## Tb2Ge2O7 (space group C2/m), (110) surface
r2SCAN meta-GGA results
remark: 4f levels left out
ionization energy: 6.73 eV

## CaTa2O4 (space group Pbcm), (001) surface
r2SCAN meta-GGA results
ionization energy: 2.41 eV

## CsThCuPo3 (space group P21/m), (100) surface
r²SCAN+rVV10 results
ionization energy: 2.81 eV

## M'-type TaTmO4 (010) surface
r2SCAN meta-GGA results
remark: 4f levels left out
ionization energy: 8.04 eV

## ZnGaO(BO3) (space group Pnma), (210) surface
r2SCAN meta-GGA results
ionization energy: 6.46 eV

## Zr2O3Se (10-1) surface (space group P2_1, no. 4)
r2SCAN meta-GGA results
ionization energy: 5.97 eV

## SrLaAlTaO5N (space group Imm2), (100) surface
r2SCAN meta-GGA results
ionization energy: 6.06 eV

## Cu3SrO4 (001) surface (space group Cmmm, no. 65)
r2SCAN meta-GGA results
ionization energy: 2.19 eV

## BiAg5F8 (110) surface (space group I-4m2, no. 119)
r2SCAN meta-GGA results
ionization energy: 5.94 eV

## AlLiC (011) surface (space group Pnma, no. 62)
r2SCAN meta-GGA results
ionization energy: 3.09 eV

## SnBeAs2 (120) surface (space group Pna2_1, no. 33)
r2SCAN meta-GGA results
ionization energy: 5.03 eV

## TcTa7ZnCu7N16 (120) surface (space group C2/m, no. 12)
r2SCAN meta-GGA results
ionization energy: 4.22 eV

## CsNi2SiO7As (0001) surface (space group R-3, no. 148)
r²SCAN+U+rVV10 results
ionization energy: 3.31 eV

## Os2As2TeSe (space group P21), (100) surface
r²SCAN+rVV10 results
ionization energy: 5.08 eV

## InSr2Sb2F (110) surface (space group P4_2/mcm, no. 132)
r²SCAN+rVV10 results
ionization energy: 3.53 eV

## TiLi4O4 (110) surface (space group Cmcm, no. 63)
r2SCAN meta-GGA results
ionization energy: 5.41 eV

## Ta29AsN50 (010) surface (space group Amm2, no. 38)
r2SCAN meta-GGA results
ionization energy: 5.08 eV

## VTiO4 (011) surface (space group Pmma, no. 51)
r²SCAN+rVV10 results
ionization energy: 5.32 eV

## SnMgLiNaSe4 (100) surface (space group I-4, no. 82)
r²SCAN+rVV10 results
ionization energy: 6.24 eV

## Al3InP4 (102) surface (space group I-42m, no. 121)
r2SCAN meta-GGA results
ionization energy: 5.88 eV

## NpDy3O8 (112) surface (space group I4/mmm, no. 139)
r2SCAN meta-GGA results
remark: 4f levels left out
ionization energy: 6.61 eV

## Cu3Ga7Al4N4H12Se18 (100) surface (space group C2, no. 5)
r²SCAN+rVV10 results
ionization energy: 1.85 eV

## La2Zn3Cl12 (space group C2/c), (010) surface
r²SCAN+rVV10 results
ionization energy: 7.53 eV

## AlGaTl2Te4 (110) surface (space group I-42m, no. 121)
r²SCAN+rVV10 results
ionization energy: 4.61 eV